Simulation summary

With CHGNet 0.3.0 (machine-learned potential), we obtain for SnSTe in F-43m (on the lattice of MoSTe) an isotropic shear modulus μ (Hill approximation) of 4.29 GPa, a VRH-averaged elastic modulus E of 12.73 GPa, an elastic stiffness c11 of 143.2 GPa, an elastic stiffness c12 of 133.5 GPa, an elastic stiffness c44 of 3.93 GPa and a Poisson's ratio (Voigt–Reuss–Hill average) of 0.484.
Calculations on monoclinic GaInSeTe in C2 with DFT (PBE) yield a formation energy per atom of -0.34 eV atom⁻¹.
Calculations on rhombohedral CdMg₂S₈Zn₅ in R3m with PET-OMat-S (machine-learned potential) yield an isotropic shear modulus μ (Hill approximation) of 26.16 GPa, a VRH-averaged elastic modulus E of 68.74 GPa, an elastic stiffness c11 of 98.81 GPa, an elastic stiffness c12 of 45.31 GPa, an elastic stiffness c13 of 37.41 GPa and an elastic stiffness c33 of 116.2 GPa.
Calculations on CInZr₂ MAX phase with PBE+SOC yield a density of states within about 0.2 eV of the Fermi energy of 0.291 states/eV per atom.
Calculations on Sb2MnFeO6 in R3 with PBE+U yield a density of states within about 0.2 eV of the Fermi energy of 0.321 states/eV per atom, a DOS spin polarization near E_F of -100 % and a largest single-site spin moment (m_max) of 4.077 μ_B.
Calculations on rhombohedral cadmium zirconate in R3c ((101̄0) biaxial strain, ε = -0.5%) with DFT (PBEsol) yield a calculated E_gap of 2.57 eV.
Calculations on Pd8PI in P-4 (+2% uniaxial strain along [110]) with PET-MAD-S 1.6 (machine-learned potential) yield a V/N of 16.4 Å^3/atom.
Calculations on Ge2Si in C2/m (+1% biaxial strain in the (001) plane) with GFN1-xTB (tight binding) yield an energy relative to the unstrained structure of 1.840 meV atom⁻¹ and an average in-plane stress (tensile positive) of 1.237 GPa.